HSE06 hybrid DFT gives CuZrTe2Cl6 (space group P-1) a calculated minimum vertical gap between the valence and conduction bands of 1.56 eV.
r2SCAN+rVV10 predicts that GdBiTe (space group I4/mmm) has a formation enthalpy of -1.20 eV per atom.